DFT results

Crystal	Space group	Case	Theory	Remark	Total spin magnetic moment of the cell [μ_B]	Largest atomic spin magnetic moment [μ_B]
Rh2O3(II)-type In$_2$O$_3$	-	$\mathrm{N_{O}}$ (site 1 of 2), 1 out of 24	DFT-PBE	-	1	0.678
AlOCl	Pmmn	F substituting for O, 1 in 8	rev-vdW-DF2	-	0.999	0.119
Nb1 O5 Ta1	Pm	neutral $\mathrm{Va_{Nb}}$, 28-atom simulation cell	LAK	doubtful: the moment doesn't fit the electron count, so bands are partly filled on this k-mesh	0.779	0.409
Ag1 Bi1 Mo2 O8	I-4	$\mathrm{Pb_{Ag}}$, 1 out of 4	DFT (LDA)	doubtful	0.000	0.000